Formula; Symmetry; Method; Calculated Eg [eV]; experiment
ZnS (zinc monosulfide); #156; hybrid DFT (HSE06); 3.39; ZnS (phase not stated): band gap 3.6 eV (bulk)